Relaxed structures from a DFT study of interstitial Li at the In core of the 30° Shockley partial in InP (F-43m)

They can include metastable forms and reference structures, such as a clean host or a free molecule. Learned potentials proposed many of the starting structures, and made any amorphous part.

The defect in the dipole's cell (In288LiP288, charge -1), relaxed in r2SCAN:
577
Lattice="22.3452 -20.4671 0.9988 21.172 20.4671 -0.9253 0 0 16.707" pbc="T T T"
P 13.005 9.793 -0.408
In 27.545 7.225 -0.252
P 27.513 9.779 -0.254
In 15.435 10.625 -0.276
In 29.906 10.649 -0.338
P 15.469 13.19 -0.25
P 17.895 6.386 -0.227
P 25.142 6.376 -0.193
In 20.312 7.225 -0.191
P 20.285 9.781 -0.206
In 22.697 10.628 -0.201
P 22.699 13.185 -0.161
In 17.895 14.038 -0.172
In 25.104 14.037 -0.196
In 25.212 3.823 -0.132
P 17.968 16.598 -0.077
P 25.13 16.592 -0.112
In 20.393 17.468 -0.055
In 15.857 0.441 0.036
In 22.937 0.416 0.023
P 13.52 -0.48 0.142
In 27.984 -2.988 0.238
In 13.548 -3.033 0.295
P 32.98 -3.699 0.352
In 11.176 -6.562 0.487
In 32.952 -6.32 0.47
P 11.225 -4.048 0.497
P 8.737 -7.279 0.623
In 6.347 -3.002 0.742
In 35.474 -2.971 0.863
P 6.39 -0.441 0.875
In 4.057 0.471 0.995
P 42.955 -0.439 1.101
P 35.536 -0.396 1.228
In 40.565 0.429 1.165
P 4.402 3.006 1.244
In 6.858 3.833 1.305
P 6.92 6.392 1.418
In 35.929 3.91 1.518
P 9.972 -0.636 1.643
P 35.969 6.454 1.558
In 9.36 7.207 1.615
P 11.89 2.923 1.718
P 33.519 3.162 1.7
In 31.143 7.295 1.706
P 31.13 9.838 1.733
In 11.793 10.676 1.659
In 14.301 3.824 1.845
P 14.243 6.383 1.762
P 28.761 6.394 1.832
P 16.654 9.784 1.823
In 26.31 10.63 1.842
In 28.817 3.839 1.896
P 21.525 6.377 1.905
In 16.667 7.225 1.851
In 23.934 7.225 1.896
P 23.904 9.78 1.885
In 19.074 10.629 1.881
P 19.093 13.189 1.92
P 26.305 13.185 1.878
In 21.508 14.044 1.937
P 31.305 -0.443 1.958
P 19.185 2.975 1.955
P 26.425 2.973 1.961
In 21.595 3.822 1.971
P 21.567 16.602 2.03
In 23.979 17.47 2.003
P 24.17 -0.442 2.112
In 12.244 0.413 2.146
In 19.346 0.427 2.134
In 26.562 0.422 2.081
In 21.936 -16.616 2.249
P 16.948 -0.427 2.185
P 19.526 -17.48 2.297
P 22.004 -14.059 2.334
In 24.421 -13.209 2.339
In 21.993 -6.392 2.339
P 21.926 -3.837 2.262
In 17.101 -2.979 2.299
In 24.336 -2.993 2.271
In 17.204 -13.184 2.396
P 17.202 -10.633 2.426
P 24.444 -10.649 2.37
In 19.611 -9.79 2.375
In 26.866 -9.807 2.414
P 19.582 -7.236 2.357
P 26.857 -7.245 2.382
In 14.753 -6.402 2.448
P 14.709 -3.848 2.408
P 29.23 -3.835 2.355
In 31.647 -2.968 2.413
In 29.278 -6.398 2.46
In 9.963 -3.098 2.483
In 33.51 0.75 2.492
P 31.726 -10.68 2.558
In 12.375 -9.813 2.568
P 12.357 -7.265 2.611
P 34.16 -7.206 2.592
In 7.532 -6.432 2.719
In 36.601 -6.413 2.827
P 7.559 -3.882 2.78
In 7.822 0.431 2.808
P 36.671 -3.847 2.942
In 39.118 -3.007 3.017
P 2.97 -0.438 3.102
P 39.33 -0.452 3.22
In 0.584 0.438 3.16
In 36.939 0.389 3.337
P 8.131 2.931 3.377
P 37.085 2.966 3.568
In 10.591 3.724 3.748
P 10.583 6.311 3.725
In 34.776 7.281 3.667
In 32.374 4.016 3.821
P 32.343 6.537 3.803
In 12.998 7.213 3.831
P 13.004 9.791 3.767
In 29.923 10.664 3.833
In 27.553 7.243 3.922
P 27.524 9.796 3.921
In 15.431 10.632 3.902
P 15.457 13.198 3.929
P 15.526 2.971 3.971
P 30.04 2.976 3.965
In 17.952 3.816 4.028
In 25.214 3.827 4.042
P 17.888 6.374 3.951
P 25.151 6.382 3.981
In 20.306 7.221 3.988
P 20.287 9.779 3.97
In 22.7 10.633 3.977
P 22.715 13.192 4.014
In 17.883 14.04 4.008
In 25.124 14.052 3.981
In 30.129 0.403 4.11
P 22.816 2.971 4.066
P 17.947 16.6 4.113
P 25.19 16.613 4.063
In 20.368 17.465 4.126
P 20.582 -0.437 4.21
P 27.745 -0.45 4.191
In 15.658 0.426 4.236
In 22.972 0.42 4.193
P 23.126 -17.473 4.335
In 25.549 -16.611 4.34
In 20.718 -2.988 4.346
In 18.314 -16.626 4.392
P 25.626 -14.054 4.432
In 20.795 -13.208 4.428
P 23.207 -7.242 4.434
In 18.378 -6.392 4.449
P 18.317 -3.839 4.38
P 25.563 -3.845 4.376
In 27.979 -2.995 4.422
P 13.221 -0.435 4.369
P 18.385 -14.064 4.472
In 28.053 -13.21 4.498
P 20.811 -10.648 4.461
P 28.089 -10.646 4.514
In 16.003 -9.793 4.527
In 23.226 -9.801 4.455
P 15.976 -7.244 4.519
In 25.626 -6.403 4.46
P 32.989 -3.731 4.547
In 13.477 -2.983 4.475
P 13.602 -10.646 4.624
In 30.517 -9.799 4.627
P 30.53 -7.222 4.566
In 11.113 -6.354 4.672
In 32.95 -6.321 4.659
P 11.059 -3.765 4.692
P 8.732 -7.253 4.798
In 6.433 -2.997 4.91
In 35.45 -2.973 5.031
P 6.733 -0.438 5.001
In 4.291 0.43 5.137
P 42.865 -0.44 5.283
In 33.593 0.67 5.268
In 40.476 0.431 5.356
P 4.44 2.984 5.411
P 35.836 -0.47 5.487
In 6.881 3.817 5.461
P 6.931 6.38 5.581
In 35.956 3.908 5.683
P 35.978 6.453 5.742
In 9.364 7.204 5.783
In 11.793 10.669 5.836
P 11.84 2.885 5.924
P 33.561 3.137 5.884
P 14.229 6.36 5.942
In 31.133 7.313 5.909
P 31.126 9.852 5.917
In 14.27 3.793 6.034
In 28.811 3.836 6.037
P 28.757 6.394 6.003
In 16.655 7.214 6.026
P 16.65 9.777 5.996
In 26.309 10.623 6.019
P 19.192 2.975 6.129
P 26.42 2.972 6.133
In 21.601 3.821 6.147
P 21.528 6.375 6.08
In 23.937 7.222 6.07
P 23.903 9.777 6.061
In 19.071 10.625 6.055
P 19.095 13.185 6.09
P 26.299 13.176 6.061
In 21.509 14.044 6.107
P 31.452 -0.39 6.193
P 21.574 16.603 6.194
In 23.984 17.48 6.159
P 16.968 -0.435 6.283
P 24.157 -0.445 6.3
In 19.362 0.425 6.272
In 26.544 0.42 6.27
In 21.917 -16.614 6.426
P 21.925 -3.838 6.448
In 24.335 -2.995 6.45
P 19.504 -17.479 6.471
P 21.996 -14.057 6.51
In 24.413 -13.2 6.517
P 24.443 -10.642 6.546
P 19.582 -7.235 6.542
In 21.993 -6.393 6.519
P 14.709 -3.855 6.535
P 29.255 -3.817 6.528
In 17.1 -2.986 6.455
In 17.21 -13.183 6.574
P 17.204 -10.632 6.611
In 19.612 -9.79 6.555
In 26.867 -9.8 6.594
P 26.863 -7.237 6.559
In 14.758 -6.407 6.606
In 29.286 -6.383 6.635
In 31.676 -2.921 6.576
In 12.097 0.4 6.564
P 31.726 -10.685 6.732
In 12.374 -9.817 6.705
P 12.359 -7.271 6.7
P 34.16 -7.219 6.772
In 7.526 -6.447 6.908
In 9.926 -3.095 6.919
In 36.594 -6.407 7.016
P 7.528 -3.902 7.001
P 36.647 -3.846 7.129
In 39.088 -2.997 7.207
P 2.994 -0.425 7.188
In 7.679 0.449 7.232
In 0.598 0.438 7.272
P 39.313 -0.443 7.457
In 36.935 0.461 7.605
P 8.086 2.968 7.578
P 9.928 -0.627 7.748
P 37.1 3.014 7.763
In 34.762 7.291 7.844
In 10.56 3.743 7.94
P 10.573 6.324 7.904
P 13.005 9.789 7.944
In 32.355 3.93 7.972
P 32.35 6.476 7.969
In 12.995 7.214 8.008
In 29.905 10.65 8.018
P 15.556 2.975 8.144
P 29.998 3.007 8.136
P 17.895 6.386 8.126
In 27.548 7.22 8.103
P 20.285 9.781 8.146
P 27.514 9.775 8.1
In 15.433 10.627 8.077
P 15.467 13.191 8.102
In 30.163 0.462 8.225
P 22.816 2.967 8.246
In 17.967 3.834 8.199
In 25.219 3.819 8.223
P 25.144 6.373 8.161
In 20.312 7.226 8.162
In 22.697 10.629 8.152
P 22.699 13.185 8.191
In 17.891 14.039 8.181
In 25.104 14.038 8.157
P 25.13 16.592 8.241
P 27.781 -0.436 8.348
P 17.965 16.598 8.276
In 20.389 17.469 8.298
P 20.543 -0.432 8.394
In 15.856 0.442 8.389
In 22.948 0.414 8.379
P 23.129 -17.474 8.498
In 25.555 -16.615 8.497
P 25.573 -3.839 8.55
In 20.7 -2.983 8.522
P 13.519 -0.479 8.496
In 18.332 -16.612 8.58
P 25.627 -14.057 8.597
In 20.801 -13.203 8.609
P 20.817 -10.645 8.639
In 23.231 -9.798 8.634
P 23.213 -7.24 8.611
In 18.363 -6.387 8.627
In 25.631 -6.397 8.635
P 18.294 -3.831 8.558
In 13.547 -3.032 8.648
In 27.989 -2.983 8.585
P 18.392 -14.055 8.652
In 28.058 -13.224 8.665
P 28.089 -10.657 8.688
In 15.986 -9.79 8.704
P 15.955 -7.235 8.7
P 30.527 -7.229 8.741
P 32.977 -3.744 8.718
P 13.575 -10.622 8.802
In 30.515 -9.806 8.801
In 11.176 -6.562 8.841
In 32.946 -6.328 8.833
P 11.225 -4.048 8.851
P 8.736 -7.278 8.977
In 6.347 -3.002 9.095
In 35.416 -2.932 9.202
P 6.388 -0.441 9.228
In 4.054 0.47 9.346
P 42.959 -0.44 9.453
In 40.569 0.428 9.519
P 35.625 -0.396 9.626
P 4.401 3.004 9.597
In 6.856 3.832 9.659
P 6.919 6.39 9.771
In 35.93 3.894 9.874
P 35.969 6.443 9.913
P 9.971 -0.635 9.996
In 9.359 7.203 9.968
In 11.794 10.666 10.014
P 11.889 2.923 10.072
P 33.522 3.14 10.05
P 14.242 6.382 10.116
In 31.142 7.299 10.065
P 31.13 9.842 10.089
In 14.3 3.824 10.198
In 28.824 3.831 10.25
P 28.763 6.389 10.187
In 16.667 7.225 10.204
In 23.934 7.225 10.248
P 16.654 9.784 10.175
P 23.904 9.78 10.238
In 19.073 10.629 10.234
In 26.31 10.63 10.194
P 26.304 13.185 10.23
P 31.268 -0.455 10.34
P 19.186 2.975 10.308
P 26.43 2.97 10.317
In 21.595 3.822 10.323
P 21.525 6.376 10.257
P 19.093 13.189 10.271
In 21.507 14.044 10.289
In 26.584 0.418 10.436
P 21.567 16.602 10.382
In 23.978 17.47 10.356
P 16.949 -0.427 10.538
P 24.185 -0.44 10.468
In 12.242 0.413 10.499
In 19.348 0.426 10.486
In 21.934 -16.617 10.602
P 21.925 -3.837 10.615
In 24.336 -2.992 10.619
In 33.51 0.667 10.634
P 19.526 -17.481 10.65
P 22.003 -14.06 10.688
In 24.42 -13.211 10.693
P 24.442 -10.651 10.723
In 19.61 -9.791 10.728
P 19.582 -7.237 10.71
P 26.853 -7.249 10.735
In 21.993 -6.392 10.691
P 29.227 -3.841 10.704
In 17.102 -2.979 10.652
In 31.645 -2.962 10.734
In 17.202 -13.188 10.751
P 17.201 -10.636 10.779
In 26.864 -9.81 10.767
In 14.753 -6.402 10.801
In 29.274 -6.401 10.807
P 14.709 -3.847 10.762
In 9.962 -3.098 10.836
P 31.725 -10.686 10.91
In 12.375 -9.812 10.922
P 34.165 -7.223 10.945
P 12.357 -7.265 10.965
In 7.531 -6.431 11.073
P 7.558 -3.882 11.133
In 36.599 -6.405 11.178
In 7.82 0.431 11.161
P 36.659 -3.842 11.271
In 39.109 -3.011 11.37
P 2.971 -0.438 11.456
In 0.585 0.437 11.514
P 39.369 -0.46 11.588
In 36.983 0.377 11.698
P 8.13 2.931 11.73
P 37.095 2.959 11.927
In 34.777 7.277 12.019
In 10.59 3.723 12.101
P 10.582 6.31 12.079
P 13.005 9.788 12.124
In 32.385 4.001 12.169
P 32.346 6.525 12.154
In 12.998 7.211 12.187
In 29.923 10.665 12.189
P 15.526 2.971 12.324
P 30.044 2.979 12.331
P 17.887 6.373 12.304
P 25.15 6.382 12.334
In 20.305 7.221 12.34
In 27.551 7.244 12.273
P 20.287 9.779 12.323
P 27.523 9.797 12.274
In 15.431 10.631 12.254
In 22.699 10.633 12.329
P 15.46 13.196 12.277
In 25.123 14.052 12.334
P 22.815 2.971 12.419
In 17.951 3.816 12.381
In 25.212 3.827 12.393
P 22.715 13.192 12.367
In 17.885 14.037 12.362
P 25.19 16.614 12.416
In 22.973 0.42 12.542
In 30.145 0.409 12.469
P 17.948 16.597 12.463
In 20.369 17.464 12.479
P 20.583 -0.438 12.561
P 27.759 -0.447 12.566
In 15.658 0.425 12.588
P 23.126 -17.473 12.688
In 18.316 -16.626 12.748
In 25.548 -16.612 12.693
P 18.317 -3.84 12.733
P 25.555 -3.847 12.727
In 20.718 -2.989 12.699
P 13.22 -0.435 12.722
P 18.386 -14.064 12.826
P 25.626 -14.055 12.786
In 20.796 -13.208 12.781
P 20.81 -10.648 12.814
In 23.225 -9.801 12.808
P 23.205 -7.243 12.787
In 18.378 -6.393 12.802
In 25.623 -6.405 12.811
In 13.477 -2.983 12.828
In 27.968 -2.995 12.757
In 28.053 -13.212 12.851
P 28.088 -10.648 12.867
In 16.003 -9.795 12.88
P 15.976 -7.246 12.873
P 30.529 -7.226 12.914
P 32.992 -3.74 12.875
P 13.602 -10.65 12.977
In 30.517 -9.803 12.978
In 11.113 -6.353 13.026
In 32.95 -6.329 13
P 11.059 -3.765 13.045
P 8.731 -7.252 13.153
In 6.433 -2.996 13.264
In 35.458 -2.978 13.369
P 6.734 -0.438 13.355
In 33.612 0.676 13.427
In 4.291 0.43 13.491
P 42.879 -0.442 13.644
In 40.492 0.431 13.721
P 35.836 -0.475 13.838
P 4.44 2.985 13.765
In 6.882 3.817 13.815
P 6.931 6.381 13.935
In 35.955 3.903 14.032
P 35.977 6.448 14.095
In 9.364 7.206 14.137
P 33.567 3.105 14.224
In 11.794 10.672 14.191
P 11.84 2.885 14.278
P 14.229 6.36 14.297
In 31.137 7.306 14.258
P 16.65 9.776 14.349
P 31.127 9.846 14.269
In 14.271 3.793 14.388
In 28.802 3.847 14.386
P 21.526 6.376 14.433
P 28.755 6.401 14.356
In 16.656 7.213 14.38
In 23.935 7.223 14.422
P 23.902 9.777 14.414
In 19.072 10.624 14.409
In 26.308 10.624 14.372
P 19.096 13.184 14.444
P 26.298 13.177 14.414
P 19.191 2.975 14.482
P 26.414 2.974 14.487
In 21.6 3.821 14.498
In 21.51 14.043 14.461
P 21.575 16.602 14.547
In 23.985 17.479 14.513
P 16.967 -0.436 14.635
P 31.513 -0.396 14.595
In 19.36 0.425 14.623
In 26.53 0.423 14.621
P 24.148 -0.446 14.655
P 19.508 -17.479 14.827
In 21.92 -16.614 14.781
P 21.923 -3.839 14.802
In 17.1 -2.987 14.808
In 24.333 -2.996 14.804
P 21.997 -14.057 14.864
In 17.209 -13.185 14.927
In 24.413 -13.201 14.871
P 24.442 -10.643 14.899
In 19.611 -9.791 14.909
In 26.865 -9.804 14.947
P 19.581 -7.236 14.896
P 26.857 -7.241 14.912
In 21.992 -6.394 14.873
P 14.709 -3.856 14.888
P 29.221 -3.833 14.875
In 31.626 -2.967 14.863
In 12.097 0.4 14.918
P 17.203 -10.633 14.965
In 14.758 -6.408 14.959
In 29.282 -6.399 14.982
P 31.727 -10.682 15.086
In 12.374 -9.817 15.057
P 12.358 -7.271 15.053
P 34.164 -7.213 15.121
In 7.526 -6.446 15.262
In 9.926 -3.094 15.272
In 36.603 -6.415 15.366
P 7.527 -3.902 15.354
P 36.659 -3.854 15.471
P 3 -0.425 15.545
In 39.099 -2.999 15.557
In 0.605 0.438 15.632
In 7.68 0.45 15.586
P 39.309 -0.445 15.813
In 36.931 0.464 15.948
P 8.087 2.969 15.932
P 9.928 -0.627 16.103
P 37.098 3.015 16.119
In 34.76 7.29 16.192
In 10.561 3.744 16.294
In 32.357 3.912 16.308
P 10.573 6.325 16.258
P 32.351 6.461 16.318
In 12.995 7.216 16.362
P 15.557 2.974 16.498
P 29.99 3.018 16.485
In 30.115 0.479 16.576
P 22.811 2.968 16.599
In 17.967 3.834 16.553
Li 33.139 -0.847 16.682
P 20.536 -0.433 16.747
P 27.759 -0.444 16.702
P 23.133 -17.473 16.854
In 18.332 -16.613 16.934
In 25.557 -16.613 16.852
P 18.294 -3.832 16.912
P 25.569 -3.841 16.906
In 20.699 -2.984 16.877
P 18.392 -14.055 17.006
P 25.63 -14.055 16.951
In 20.801 -13.203 16.962
In 28.061 -13.22 17.019
P 28.092 -10.652 17.041
P 20.817 -10.645 16.992
In 23.231 -9.799 16.988
P 23.213 -7.241 16.965
In 18.362 -6.388 16.981
In 25.63 -6.399 16.99
In 15.985 -9.791 17.057
P 15.954 -7.236 17.053
P 30.531 -7.217 17.094
P 13.573 -10.623 17.154
In 30.519 -9.799 17.156
